At the r²SCAN+rVV10 level, a single Ag adatom on graphene with its in-plane lattice constant expanded by 3% in both directions shows a distance to the nearest C atom (at the easiest hop's saddle) of 2.75 Å, a height above the clean surface's outermost atom (at the easiest hop's saddle) of 2.67 Å, a Bader charge (at the easiest hop's saddle) of 0.04 e and a magnitude of its Hirshfeld spin moment (at the easiest hop's saddle) of 0.82 μB.